Computed values

Task: estimate the r²SCAN+U result for MnVSiO<sub>4</sub> (space group Imma) (temperature: 300).
Answer: share of the heat-carrying phonons' scattering that is by four-phonon collisions at 300 K by the Boltzmann equation in r2SCAN+U 5.0 % and free path beyond which half of the heat is carried at 300 K by the Boltzmann equation in r2SCAN+U 73.7 nm

Task: estimate the r²SCAN+U result for Ag<sub>2</sub>BiNi<sub>2</sub>V<sub>3</sub>O<sub>12</sub> (space group I4<sub>1</sub>/acd) (temperature: 300).
Answer: share of the heat-carrying phonons' scattering that is by four-phonon collisions at 300 K by the Boltzmann equation in r2SCAN+U 19.0 % and free path beyond which half of the heat is carried at 300 K by the Boltzmann equation in r2SCAN+U 1.1 nm

Q: What does r²SCAN+U give for BaCu<sub>2</sub>Ge<sub>2</sub>O<sub>7</sub> (space group Pnma) (temperature: 300)?
A: The share of the heat-carrying phonons' scattering that is by four-phonon collisions at 300 K by the Boltzmann equation in r2SCAN+U is 9.2 % and the free path beyond which half of the heat is carried at 300 K by the Boltzmann equation in r2SCAN+U is 27.2 nm.

Task: estimate the r²SCAN+U result for Mg2FeGaAl2O8 (space group Imm2) (temperature: 300).
Answer: share of the heat-carrying phonons' scattering that is by four-phonon collisions at 300 K by the Boltzmann equation in r2SCAN+U 2.3 % and free path beyond which half of the heat is carried at 300 K by the Boltzmann equation in r2SCAN+U 108.6 nm

Task: estimate the r²SCAN+U result for Mg<sub>3</sub>VO<sub>4</sub> (space group Cmmm) (temperature: 300, grain: 20).
Answer: share of the heat-carrying phonons' scattering that is by four-phonon collisions at 300 K by the Boltzmann equation in r2SCAN+U 7.0 % and free path beyond which half of the heat is carried at 300 K by the Boltzmann equation in r2SCAN+U 54.8 nm

Q: What does r²SCAN+U give for MgCo<sub>2</sub>MnO<sub>6</sub> (space group R3) (temperature: 300)?
A: The share of the heat-carrying phonons' scattering that is by four-phonon collisions at 300 K by the Boltzmann equation in r2SCAN+U is 1.6 % and the free path beyond which half of the heat is carried at 300 K by the Boltzmann equation in r2SCAN+U is 84.5 nm.

Task: estimate the r²SCAN+U result for AlMoO<sub>3</sub> (space group R3m) (temperature: 300).
Answer: share of the heat-carrying phonons' scattering that is by four-phonon collisions at 300 K by the Boltzmann equation in r2SCAN+U 7.8 % and free path beyond which half of the heat is carried at 300 K by the Boltzmann equation in r2SCAN+U 85.8 nm

Task: estimate the r²SCAN+U result for TlCoPO<sub>4</sub> (space group P2<sub>1</sub>) (temperature: 300).
Answer: share of the heat-carrying phonons' scattering that is by four-phonon collisions at 300 K by the Boltzmann equation in r2SCAN+U 33.6 % and free path beyond which half of the heat is carried at 300 K by the Boltzmann equation in r2SCAN+U 4.0 nm

Task: estimate the r²SCAN+U result for CuPt<sub>2</sub>TiO<sub>7</sub> (space group P-1) (temperature: 300).
Answer: share of the heat-carrying phonons' scattering that is by four-phonon collisions at 300 K by the Boltzmann equation in r2SCAN+U 4.0 % and free path beyond which half of the heat is carried at 300 K by the Boltzmann equation in r2SCAN+U 71.0 nm

Task: estimate the r²SCAN+U result for KNaNi<sub>2</sub>O<sub>4</sub> (space group P1) (temperature: 300).
Answer: share of the heat-carrying phonons' scattering that is by four-phonon collisions at 300 K by the Boltzmann equation in r2SCAN+U 10.0 % and free path beyond which half of the heat is carried at 300 K by the Boltzmann equation in r2SCAN+U 5.5 nm

Q: What does r²SCAN+U give for delafossite AgFeO2 (space group R-3m) (temperature: 300)?
A: The share of the heat-carrying phonons' scattering that is by four-phonon collisions at 300 K by the Boltzmann equation in r2SCAN+U is 17.0 % and the free path beyond which half of the heat is carried at 300 K by the Boltzmann equation in r2SCAN+U is 49.9 nm.

Q: What does r²SCAN+U+rVV10 give for AlMoF<sub>6</sub> (space group R32)?
A: The share of the heat-carrying phonons' scattering that is by four-phonon collisions at 300 K by the Boltzmann equation in r2SCAN+U is 8.2 % and the free path beyond which half of the heat is carried at 300 K by the Boltzmann equation in r2SCAN+U is 35.7 nm.

Q: What does r²SCAN+U give for Mn<sub>4</sub>B<sub>6</sub>O<sub>13</sub> (space group I-43m) (temperature: 300, grain: 20)?
A: The share of the heat-carrying phonons' scattering that is by four-phonon collisions at 300 K by the Boltzmann equation in r2SCAN+U is 5.0 % and the free path beyond which half of the heat is carried at 300 K by the Boltzmann equation in r2SCAN+U is 135.4 nm.

Task: estimate the r²SCAN+U result for Cu<sub>2</sub>CdO<sub>4</sub> (space group I4<sub>1</sub>/a).
Answer: share of the heat-carrying phonons' scattering that is by four-phonon collisions at 300 K by the Boltzmann equation in r2SCAN+U 5.6 % and rise in the lattice thermal conductivity in r2SCAN+U at 300 K with one isotope of each element 1.3 %

Q: What does r²SCAN+U give for PbCu<sub>6</sub>O<sub>8</sub> (space group Fm-3m) (temperature: 300, grain: 50)?
A: The share of the heat-carrying phonons' scattering that is by four-phonon collisions at 300 K by the Boltzmann equation in r2SCAN+U is 4.0 %, the free path beyond which half of the heat is carried at 300 K by the Boltzmann equation in r2SCAN+U is 116.3 nm and the share of the lattice thermal conductivity in r2SCAN+U at 300 K that is left in grains of 50 nm is 37 %.

Q: What does r²SCAN+U give for LiFeInWO<sub>6</sub> (space group P1) (temperature: 300)?
A: The share of the heat-carrying phonons' scattering that is by four-phonon collisions at 300 K by the Boltzmann equation in r2SCAN+U is 4.7 % and the free path beyond which half of the heat is carried at 300 K by the Boltzmann equation in r2SCAN+U is 32.3 nm.

Task: estimate the r²SCAN+U result for Mg<sub>4</sub>NiO<sub>5</sub> (space group R-3m) (temperature: 300).
Answer: share of the heat-carrying phonons' scattering that is by four-phonon collisions at 300 K by the Boltzmann equation in r2SCAN+U 7.3 %, free path beyond which half of the heat is carried at 300 K by the Boltzmann equation in r2SCAN+U 22.4 nm and rise in the lattice thermal conductivity in r2SCAN+U at 300 K with one isotope of each element 8.1 %

Task: estimate the r²SCAN+U result for NaMn<sub>2</sub>FeO<sub>6</sub> (space group C2/m) (temperature: 300).
Answer: share of the heat-carrying phonons' scattering that is by four-phonon collisions at 300 K by the Boltzmann equation in r2SCAN+U 14.1 % and free path beyond which half of the heat is carried at 300 K by the Boltzmann equation in r2SCAN+U 22.9 nm

Q: What does r²SCAN+U give for WMoO4 (space group Cmmm) (temperature: 300)?
A: The share of the heat-carrying phonons' scattering that is by four-phonon collisions at 300 K by the Boltzmann equation in r2SCAN+U is 3.2 % and the free path beyond which half of the heat is carried at 300 K by the Boltzmann equation in r2SCAN+U is 72.4 nm.

Q: What does r²SCAN+U give for MgNiO<sub>2</sub> (space group R-3m) (temperature: 300, grain: 20)?
A: The share of the heat-carrying phonons' scattering that is by four-phonon collisions at 300 K by the Boltzmann equation in r2SCAN+U is 6.0 % and the free path beyond which half of the heat is carried at 300 K by the Boltzmann equation in r2SCAN+U is 46.8 nm.

Task: estimate the r²SCAN+U result for Ag<sub>2</sub>Zn<sub>2</sub>Fe(PO<sub>4</sub>)<sub>3</sub> (space group C2/c) (temperature: 300).
Answer: share of the heat-carrying phonons' scattering that is by four-phonon collisions at 300 K by the Boltzmann equation in r2SCAN+U 14.0 % and free path beyond which half of the heat is carried at 300 K by the Boltzmann equation in r2SCAN+U 2.4 nm

Task: estimate the r²SCAN+U result for delafossite CuAlO<sub>2</sub> (space group R-3m) (temperature: 300).
Answer: share of the heat-carrying phonons' scattering that is by four-phonon collisions at 300 K by the Boltzmann equation in r2SCAN+U 10.0 %, free path beyond which half of the heat is carried at 300 K by the Boltzmann equation in r2SCAN+U 71.6 nm and rise in the lattice thermal conductivity in r2SCAN+U at 300 K with one isotope of each element 1.5 %

Task: estimate the r²SCAN+U result for CmVO<sub>4</sub> (space group P2<sub>1</sub>/c) (temperature: 300).
Answer: share of the heat-carrying phonons' scattering that is by four-phonon collisions at 300 K by the Boltzmann equation in r2SCAN+U 9.4 % and free path beyond which half of the heat is carried at 300 K by the Boltzmann equation in r2SCAN+U 13.2 nm

Q: What does r²SCAN+U give for Cu2Ta3NbO11 (space group P21)?
A: The share of the heat-carrying phonons' scattering that is by four-phonon collisions at 300 K by the Boltzmann equation in r2SCAN+U is 12.9 %.